crystal & symmetry & system & functional & remark & result \\
\hline
rutile GeO2:Mo (P42/mnm) with Mo_Ge on 2.08% of Ge sites, 7.5×10²⁰ cm⁻³ & - & neutral dopants in a periodic supercell, undoped r2SCAN lattice parameters, without SOC & TASK on r2SCAN geometries & not checked against measurements & calculated mean energy of the second-lowest majority-spin impurity band in the gap (above the valence band edge) 2.25 eV; calculated bottom of the second-lowest majority-spin impurity band in the gap (above the valence band edge) 2.25 eV; calculated top of the second-lowest majority-spin impurity band in the gap (above the valence band edge) 2.26 eV; filling of the second-lowest majority-spin impurity band in the gap 100 %; share on Mo of the second-lowest majority-spin impurity band in the gap 71 %; share on Mo's neighbors of the second-lowest majority-spin impurity band in the gap 21 % \\
α-quartz SiO2 & P3221 & S on O's site next to Zr on Si's site, net spin 0 μB at charge +2 and 1 μB at charge +1, in a metastable form at charge +2 & HISS & it has rearranged away from the named sites; a lower electronic state was found; one vibration describes it poorly; such barriers missed their lab check, and real ones can be far lower & Marcus capture barrier (electron capture at charge +2) 1.48 eV; classical capture barrier from the configuration-coordinate curves (hole capture at charge +1) 0.33 eV; Marcus capture barrier (hole capture at charge +1) 0.24 eV \\
gas-phase abstraction Rh(MeCp)(chd) + NH2 → Rh(cyclo[CH2CHCHCHCHCH])(MeCp) + NH3 & - & chd: 1,3-cyclohexadiene & transition-state theory with Eckart tunneling on PW6B95-D3(BJ)//ωB97X-D3(BJ) & not checked against measurements; overstated, as the saddle lies below the reactants & log10 of the rate constant in cm³ molecule⁻¹ s⁻¹ (100 °C, high-pressure limit) -13.9; log10 of the rate constant in cm³ molecule⁻¹ s⁻¹ (200 °C, high-pressure limit) -13.7; log10 of the rate constant in cm³ molecule⁻¹ s⁻¹ (300 °C, high-pressure limit) -13.6; log10 of the rate constant in cm³ molecule⁻¹ s⁻¹ (400 °C, high-pressure limit) -13.5 \\
β-Si3N4(0001) with 6.0 NH2 and 6.0 NH per nm² & - & reaction N-H* + SiBr4 → N-SiBr3* + HBr (first ligand exchange), 1.50 nm² cell & transition-state theory on HSE06-D3(BJ)//r2SCAN+rVV10 & r2SCAN+rVV10 missed its lab check on barriers & log10 of the rate of crossing the barrier in s⁻¹ (from the gas at 1 Torr, per free site, 100 °C) 2.9; log10 of the rate of crossing the barrier in s⁻¹ (from the gas at 1 Torr, per free site, 200 °C) 2.3; log10 of the rate of crossing the barrier in s⁻¹ (from the gas at 1 Torr, per free site, 300 °C) 1.9; log10 of the rate of crossing the barrier in s⁻¹ (from the gas at 1 Torr, per free site, 400 °C) 1.7; log10 of the rate constant of crossing the barrier in s⁻¹ (from the adsorbed state, 100 °C) 7.8; log10 of the rate constant of crossing the barrier in s⁻¹ (from the adsorbed state, 200 °C) 8.7 \\